Relaxed structures from a DFT study of interstitial Ni at the P core of the 90° Shockley partial in GaP (F-43m)

They can include metastable forms and reference structures, such as a clean host or a free molecule. Learned potentials proposed many of the starting structures, and made any amorphous part.

The defect in the dipole's cell (Ga288NiP288), relaxed in r2SCAN:
577
Lattice="18.8726 -18.9398 0.0166 21.1277 18.9398 -0.0294 0 0 15.4207" pbc="T T T"
P 19.654 -16.176 0.02
Ga 21.855 -15.377 0.02
P 15.089 -13 0.017
P 21.752 -13.018 0.012
Ga 17.317 -12.213 0.017
P 10.562 -9.867 0.025
P 17.278 -9.849 0.012
Ga 19.506 -9.067 0.008
P 19.532 -6.704 0.005
Ga 28.323 -6.014 0.01
Ga 8.265 -5.89 0.021
Ga 15.093 -5.899 0.003
Ga 21.759 -5.916 -0.001
P 28.331 -3.688 0.001
P 34.811 -3.596 0.015
P 8.178 -3.525 0.02
P 15.213 -3.537 -0.001
Ga 3.663 -2.762 0.02
Ga 17.482 -2.751 -0.001
P 17.813 -0.4 -0.002
Ga 1.081 0.403 0.021
P 20.338 2.763 -0.008
P 34.106 2.755 0.005
P 13.811 2.898 -0.005
Ga 16.008 3.625 -0.003
Ga 22.588 3.555 -0.01
Ga 36.332 3.578 -0.004
P 29.454 5.818 0.032
P 22.689 5.918 -0.005
P 16.072 5.968 0.004
Ga 18.281 6.735 -0.004
Ga 24.936 6.685 0.002
Ga 31.687 6.676 0.006
P 11.668 9.069 -0.013
P 18.295 9.089 0.002
P 24.961 9.057 0
Ga 27.198 9.845 0.012
Ga 13.869 9.858 0.024
Ga 20.507 9.873 -0.004
P 20.465 12.234 -0.004
P 27.168 12.22 -0.002
Ga 16.031 12.989 0.003
Ga 22.682 13.017 -0.007
P 22.574 15.379 -0.013
Ga 18.118 16.168 -0.009
Ga 30.48 -2.814 0.134
P 3.331 -0.402 0.067
Ga 7.594 0.406 0.062
Ga 29.482 3.404 0.063
P 13.831 12.21 0.062
Ga 13.393 0.601 0.22
P 30.165 -0.493 0.279
Ga 11.149 0.601 1.313
P 11.763 -3.434 1.798
Ga 31.692 0.239 1.806
Ga 23.388 0.394 1.847
P 10.558 2.844 1.832
P 18.437 -13.009 1.944
P 25.051 -12.976 1.917
Ga 20.651 -12.224 1.939
P 13.919 -9.853 1.94
P 20.606 -9.866 1.935
P 27.225 -9.847 1.914
Ga 16.16 -9.06 1.942
Ga 22.817 -9.078 1.932
Ga 29.447 -9.11 1.927
P 29.431 -6.777 1.928
P 16.19 -6.688 1.943
P 22.828 -6.727 1.929
P 9.448 -6.643 1.943
Ga 25.04 -5.961 1.924
Ga 18.435 -5.909 1.935
Ga 11.703 -5.825 1.881
P 25.096 -3.613 1.919
P 18.553 -3.544 1.937
Ga 27.297 -2.873 1.926
Ga 14.109 -2.702 1.906
Ga 20.802 -2.748 1.921
P 27.586 -0.552 1.914
P 33.794 -0.476 1.936
P 21.117 -0.395 1.901
Ga 16.814 0.414 1.944
Ga 37.801 0.424 1.918
P 23.708 2.747 1.904
P 4.083 2.765 1.93
P 17.04 2.774 1.924
Ga 26.009 3.485 1.907
Ga 6.249 3.619 1.895
Ga 19.261 3.566 1.921
Ga 12.721 3.688 1.902
P 19.362 5.927 1.923
P 26.067 5.869 1.918
P 32.831 5.866 1.93
P 12.767 6.012 1.924
Ga 14.98 6.745 1.93
Ga 21.586 6.716 1.922
Ga 8.376 6.756 1.876
P 28.342 9.038 1.936
P 14.98 9.089 1.942
P 21.615 9.08 1.924
Ga 17.186 9.867 1.929
Ga 23.844 9.865 1.924
P 17.144 12.22 1.93
P 23.813 12.234 1.923
Ga 19.345 13.015 1.924
Ga 26.043 13.033 1.927
P 19.236 15.375 1.918
Ga 21.434 16.17 1.914
P 21.151 18.535 1.915
P 16.34 -16.16 1.952
Ga 18.555 -15.367 1.951
Ga 13.942 -12.235 1.95
Ga 9.44 -9.043 1.956
Ga 31.603 -5.922 2.008
P 4.828 -3.538 1.955
Ga 33.741 -2.852 1.967
Ga 7.058 -2.697 1.985
P 14.609 -0.38 1.977
Ga 4.458 0.412 1.986
P 30.635 2.539 2.013
Ga 32.906 3.478 1.958
Ga 28.329 6.635 1.956
P 31.531 -3.55 2.091
P 6.746 -0.337 2.104
Ni 29.548 0.295 2.43
P 11.314 -0.353 3.542
Ga 26.117 -9.105 3.846
P 26.11 -6.77 3.85
P 12.807 -6.637 3.84
P 28.311 -3.761 3.838
Ga 24.081 -2.777 3.846
Ga 10.741 -2.654 3.776
P 24.318 -0.422 3.829
Ga 26.535 0.336 3.778
P 13.748 2.78 3.815
P 20.347 2.765 3.844
P 7.295 2.891 3.843
Ga 15.956 3.566 3.846
Ga 22.598 3.552 3.832
Ga 9.487 3.675 3.777
P 22.699 5.921 3.842
P 9.475 6.009 3.798
Ga 18.261 6.709 3.849
Ga 24.946 6.698 3.838
Ga 11.679 6.765 3.848
P 24.98 9.077 3.845
P 27.22 12.274 3.848
Ga 22.673 13.008 3.849
P 22.559 15.37 3.845
P 19.662 -16.172 3.88
Ga 21.864 -15.372 3.876
P 15.097 -12.999 3.877
P 21.754 -13.017 3.867
Ga 17.324 -12.213 3.873
Ga 23.955 -12.223 3.858
P 10.559 -9.879 3.877
P 17.283 -9.852 3.867
P 23.91 -9.874 3.857
Ga 19.509 -9.07 3.863
Ga 12.791 -9.033 3.86
P 19.534 -6.71 3.86
Ga 28.33 -6.072 3.856
Ga 15.072 -5.874 3.869
Ga 21.756 -5.919 3.856
Ga 8.334 -5.789 3.875
P 21.858 -3.561 3.853
P 34.85 -3.602 3.888
P 15.164 -3.501 3.875
P 8.354 -3.372 3.879
Ga 3.641 -2.771 3.873
Ga 17.455 -2.736 3.862
P 3.327 -0.408 3.874
P 17.8 -0.385 3.904
P 36.811 -0.393 3.883
Ga 1.098 0.408 3.863
Ga 13.527 0.407 3.892
Ga 20.059 0.409 3.855
Ga 34.609 0.452 3.908
P 27.096 2.663 3.855
P 34.122 2.77 3.883
Ga 29.465 3.331 3.949
Ga 36.348 3.584 3.858
P 29.451 5.773 3.883
P 16.046 5.927 3.853
Ga 31.681 6.659 3.86
P 11.668 9.098 3.852
P 18.284 9.068 3.852
Ga 13.876 9.861 3.866
Ga 20.497 9.86 3.851
Ga 27.223 9.88 3.852
P 13.849 12.207 3.888
P 20.457 12.222 3.851
Ga 16.049 12.985 3.868
Ga 18.147 16.174 3.858
Ga 30.395 -2.801 4.053
Ga 7.724 0.588 4.089
P 29.787 -0.508 4.507
Ga 9.971 0.594 5.186
P 27.758 -0.616 5.534
P 33.455 -0.444 5.711
P 10.531 2.838 5.687
Ga 25.965 3.534 5.746
Ga 12.732 3.599 5.746
Ga 8.378 6.746 5.741
P 16.341 -16.165 5.822
Ga 18.556 -15.367 5.814
P 18.437 -13.008 5.804
P 25.049 -12.976 5.798
Ga 13.955 -12.21 5.801
Ga 20.652 -12.223 5.798
P 20.608 -9.864 5.792
P 27.224 -9.853 5.774
P 13.926 -9.837 5.786
Ga 16.166 -9.057 5.792
Ga 22.821 -9.074 5.783
Ga 29.438 -9.103 5.798
Ga 9.439 -9.046 5.8
P 29.429 -6.77 5.8
P 16.196 -6.691 5.785
P 22.836 -6.722 5.783
P 9.446 -6.646 5.801
Ga 25.052 -5.961 5.778
Ga 31.624 -5.992 5.839
Ga 18.438 -5.911 5.786
Ga 11.7 -5.827 5.785
P 4.807 -3.562 5.793
P 25.113 -3.614 5.775
P 18.555 -3.55 5.782
P 11.751 -3.431 5.782
Ga 27.324 -2.914 5.753
Ga 20.799 -2.753 5.78
Ga 33.729 -2.808 5.79
Ga 7.026 -2.715 5.789
Ga 14.07 -2.681 5.825
P 21.102 -0.399 5.786
Ga 4.318 0.409 5.827
Ga 16.675 0.418 5.829
Ga 23.329 0.414 5.765
Ga 37.856 0.422 5.803
P 4.078 2.771 5.791
P 17.021 2.77 5.779
P 23.683 2.762 5.767
Ga 32.95 3.548 5.821
Ga 6.253 3.619 5.794
Ga 19.254 3.556 5.77
P 12.758 5.95 5.76
P 19.357 5.921 5.776
P 26.051 5.901 5.771
P 32.853 5.913 5.79
Ga 14.964 6.726 5.778
Ga 21.585 6.707 5.77
Ga 28.316 6.653 5.783
P 28.337 9.049 5.779
P 14.973 9.077 5.789
P 21.612 9.072 5.776
Ga 17.186 9.846 5.782
Ga 23.842 9.853 5.773
P 17.153 12.197 5.785
P 23.806 12.22 5.774
Ga 19.351 13.007 5.783
Ga 26.033 13.015 5.77
P 19.249 15.368 5.784
Ga 21.446 16.171 5.783
P 21.209 18.541 5.791
P 31.581 -3.648 5.887
P 6.516 -0.39 5.864
P 14.376 -0.325 5.94
P 30.721 2.688 5.911
Ga 31.252 0.368 6.132
P 9.801 -0.378 7.398
Ga 26.799 0.374 7.538
Ga 10.405 -2.681 7.625
P 24.493 -0.406 7.622
Ga 34.523 0.365 7.621
Ga 9.499 3.642 7.63
P 19.667 -16.173 7.742
Ga 21.865 -15.37 7.736
P 15.08 -13.009 7.733
P 21.761 -13.01 7.725
Ga 17.311 -12.217 7.731
Ga 23.954 -12.184 7.715
P 10.557 -9.863 7.734
P 17.276 -9.852 7.724
P 23.924 -9.837 7.712
Ga 12.798 -9.053 7.716
Ga 19.506 -9.066 7.719
Ga 26.139 -9.066 7.701
P 12.833 -6.673 7.694
P 19.534 -6.703 7.717
P 26.153 -6.716 7.706
Ga 28.372 -5.96 7.722
Ga 8.265 -5.889 7.728
Ga 15.09 -5.9 7.715
Ga 21.762 -5.913 7.71
P 28.429 -3.6 7.711
P 34.827 -3.629 7.709
P 8.178 -3.523 7.729
P 15.209 -3.537 7.711
P 21.874 -3.549 7.706
Ga 3.668 -2.765 7.738
Ga 17.476 -2.751 7.713
Ga 24.104 -2.754 7.692
P 17.803 -0.399 7.713
P 36.75 -0.414 7.695
Ga 20.036 0.414 7.698
P 27.107 2.722 7.659
P 34.097 2.716 7.734
P 7.342 2.782 7.7
P 20.333 2.767 7.702
P 13.809 2.898 7.703
Ga 16.006 3.627 7.705
Ga 22.583 3.562 7.693
Ga 36.32 3.568 7.721
P 22.687 5.922 7.703
P 29.435 5.854 7.726
P 9.469 5.978 7.662
P 16.07 5.97 7.708
Ga 11.679 6.726 7.687
Ga 18.281 6.734 7.706
Ga 24.933 6.692 7.703
Ga 31.679 6.681 7.713
P 11.671 9.06 7.694
P 18.294 9.087 7.714
P 24.96 9.061 7.706
Ga 13.875 9.84 7.723
Ga 27.198 9.844 7.708
Ga 20.508 9.868 7.708
P 20.467 12.228 7.712
P 27.169 12.22 7.702
Ga 16.043 12.964 7.706
Ga 22.685 13.012 7.708
P 22.579 15.374 7.71
Ga 18.124 16.157 7.706
P 3.351 -0.404 7.797
Ga 1.11 0.406 7.77
Ga 7.598 0.407 7.773
Ga 29.419 3.463 7.763
P 13.842 12.185 7.753
Ga 30.651 -2.882 7.894
Ga 13.396 0.601 7.926
P 31.255 -0.594 8.407
Ga 11.145 0.6 9.031
P 33.295 -0.588 9.394
P 11.761 -3.432 9.509
P 27.649 -0.463 9.522
P 10.557 2.843 9.542
P 25.05 -12.978 9.628
Ga 20.651 -12.22 9.65
P 13.907 -9.866 9.649
P 20.612 -9.86 9.644
P 27.219 -9.857 9.624
Ga 22.826 -9.066 9.641
Ga 29.439 -9.135 9.633
P 29.426 -6.807 9.636
P 22.847 -6.71 9.636
Ga 18.432 -5.911 9.645
Ga 25.064 -5.935 9.629
Ga 11.703 -5.823 9.591
P 25.146 -3.576 9.618
P 18.551 -3.545 9.647
Ga 27.363 -2.824 9.623
Ga 14.106 -2.702 9.618
Ga 20.799 -2.746 9.63
P 21.116 -0.392 9.614
Ga 23.383 0.405 9.561
Ga 37.756 0.409 9.639
P 4.09 2.764 9.644
P 17.038 2.779 9.635
P 23.695 2.757 9.613
Ga 32.835 3.425 9.645
Ga 25.982 3.511 9.615
Ga 6.253 3.618 9.607
Ga 19.261 3.569 9.635
Ga 12.722 3.685 9.613
P 32.796 5.834 9.634
P 19.361 5.929 9.636
P 26.057 5.888 9.627
P 12.768 6.008 9.633
Ga 8.373 6.748 9.586
Ga 14.981 6.74 9.639
Ga 21.588 6.715 9.635
P 21.616 9.079 9.638
P 28.335 9.06 9.642
Ga 17.185 9.863 9.643
Ga 23.846 9.861 9.637
P 17.14 12.217 9.649
P 23.816 12.229 9.637
Ga 19.342 13.009 9.639
Ga 26.046 13.027 9.638
P 19.229 15.368 9.637
Ga 21.427 16.167 9.631
P 21.123 18.531 9.636
P 16.34 -16.169 9.665
Ga 18.555 -15.367 9.664
P 18.436 -13.009 9.655
Ga 13.914 -12.254 9.658
Ga 16.151 -9.068 9.652
Ga 9.439 -9.035 9.663
P 16.186 -6.694 9.653
P 9.447 -6.638 9.653
Ga 31.62 -6.05 9.732
P 4.833 -3.544 9.669
Ga 33.737 -2.908 9.65
Ga 7.062 -2.7 9.697
P 14.603 -0.379 9.69
Ga 4.474 0.411 9.707
Ga 16.809 0.42 9.657
P 30.483 2.65 9.737
Ga 28.312 6.67 9.657
P 14.98 9.083 9.652
P 31.576 -3.72 9.841
P 6.758 -0.339 9.819
Ga 29.807 0.359 9.985
P 11.316 -0.354 11.259
Ga 26.584 0.364 11.432
P 12.808 -6.634 11.549
P 28.309 -3.777 11.536
Ga 24.095 -2.768 11.542
Ga 10.741 -2.655 11.489
P 24.367 -0.411 11.52
P 36.595 -0.409 11.51
Ga 34.279 0.379 11.502
P 13.748 2.781 11.528
Ga 36.308 3.552 11.547
Ga 9.488 3.671 11.49
P 9.473 6.004 11.508
P 19.666 -16.175 11.587
Ga 21.866 -15.372 11.585
P 15.073 -13.022 11.58
P 21.752 -13.018 11.576
Ga 17.306 -12.227 11.578
Ga 23.953 -12.225 11.568
P 10.559 -9.868 11.585
P 17.276 -9.862 11.575
P 23.906 -9.876 11.566
Ga 19.505 -9.074 11.571
Ga 26.113 -9.11 11.555
Ga 12.791 -9.028 11.569
P 26.105 -6.774 11.557
P 19.536 -6.711 11.567
Ga 28.325 -6.091 11.559
Ga 15.073 -5.873 11.578
Ga 21.76 -5.916 11.56
Ga 8.336 -5.79 11.588
P 21.869 -3.555 11.553
P 34.813 -3.595 11.611
P 15.165 -3.5 11.586
P 8.356 -3.373 11.592
Ga 3.64 -2.774 11.584
Ga 17.454 -2.734 11.572
P 3.323 -0.411 11.581
P 17.8 -0.383 11.615
Ga 1.093 0.404 11.565
Ga 13.527 0.409 11.607
Ga 20.062 0.411 11.569
P 27.075 2.7 11.565
P 34.061 2.736 11.554
P 20.348 2.766 11.558
P 7.297 2.888 11.554
Ga 29.397 3.479 11.648
Ga 15.957 3.568 11.56
Ga 22.6 3.554 11.552
P 16.045 5.929 11.568
P 22.7 5.921 11.558
P 29.426 5.863 11.608
Ga 18.261 6.711 11.564
Ga 24.948 6.696 11.561
Ga 31.68 6.675 11.566
Ga 11.678 6.756 11.558
P 11.666 9.085 11.561
P 18.281 9.07 11.569
P 24.981 9.075 11.562
Ga 13.882 9.827 11.592
Ga 20.497 9.859 11.565
Ga 27.222 9.882 11.57
P 13.853 12.162 11.631
P 20.455 12.221 11.565
P 27.222 12.274 11.562
Ga 16.033 12.987 11.583
Ga 22.672 13.005 11.561
P 22.558 15.366 11.556
Ga 18.109 16.175 11.557
Ga 30.426 -2.916 11.75
Ga 7.731 0.586 11.803
P 29.834 -0.612 12.193
Ga 9.975 0.594 12.904
P 27.791 -0.626 13.181
Ga 37.761 0.41 13.426
P 10.532 2.839 13.401
Ga 8.376 6.74 13.45
P 16.322 -16.17 13.504
Ga 18.543 -15.375 13.509
P 18.428 -13.015 13.508
P 25.046 -12.981 13.507
Ga 13.954 -12.209 13.507
Ga 20.645 -12.228 13.505
P 20.603 -9.868 13.5
P 27.218 -9.861 13.483
P 13.927 -9.837 13.494
Ga 16.167 -9.057 13.5
Ga 22.815 -9.078 13.491
Ga 29.434 -9.114 13.504
Ga 9.441 -9.044 13.516
P 29.414 -6.785 13.51
P 16.199 -6.691 13.493
P 22.829 -6.725 13.49
P 9.448 -6.646 13.514
Ga 25.045 -5.965 13.485
Ga 18.441 -5.91 13.493
Ga 11.701 -5.826 13.496
P 4.808 -3.564 13.503
P 25.102 -3.613 13.475
P 18.561 -3.549 13.487
P 11.753 -3.43 13.494
Ga 27.318 -2.934 13.451
Ga 20.807 -2.752 13.484
Ga 33.682 -2.8 13.526
Ga 7.026 -2.715 13.5
Ga 14.072 -2.679 13.536
P 21.126 -0.399 13.488
P 33.364 -0.437 13.494
Ga 4.317 0.406 13.53
Ga 16.675 0.418 13.541
Ga 23.365 0.407 13.473
P 4.078 2.768 13.5
P 17.022 2.77 13.491
P 23.691 2.758 13.487
Ga 25.974 3.517 13.492
Ga 6.253 3.615 13.504
Ga 12.733 3.6 13.461
Ga 19.255 3.556 13.484
Ga 32.933 3.554 13.505
P 19.358 5.921 13.489
P 26.056 5.891 13.496
P 32.852 5.919 13.492
P 12.757 5.951 13.475
Ga 14.965 6.722 13.499
Ga 21.586 6.706 13.485
Ga 28.311 6.67 13.532
P 14.974 9.071 13.52
P 21.613 9.071 13.489
P 28.335 9.06 13.506
Ga 17.181 9.855 13.497
Ga 23.843 9.851 13.489
P 17.143 12.21 13.502
P 23.807 12.218 13.486
Ga 19.342 13.015 13.491
Ga 26.034 13.013 13.484
P 19.231 15.378 13.484
Ga 21.431 16.175 13.481
P 21.146 18.541 13.456
Ga 31.608 -6.005 13.564
P 31.546 -3.664 13.638
P 6.515 -0.391 13.572
P 30.697 2.733 13.553
P 14.378 -0.324 13.653
Ga 31.159 0.424 13.808
P 9.795 -0.379 15.11
Ga 10.403 -2.681 15.337
P 24.515 -0.421 15.334
Ga 26.859 0.325 15.31
Ga 34.573 0.422 15.319
Ga 9.499 3.644 15.343
Ga 23.945 -12.197 15.423
P 23.908 -9.854 15.421
Ga 12.801 -9.053 15.426
Ga 26.12 -9.091 15.41
P 26.113 -6.753 15.416
P 12.836 -6.673 15.404
P 21.869 -3.553 15.413
Ga 24.099 -2.761 15.403
P 36.779 -0.4 15.383
Ga 20.048 0.409 15.401
P 27.152 2.684 15.386
P 7.342 2.782 15.411
P 9.469 5.981 15.373
Ga 11.678 6.733 15.4
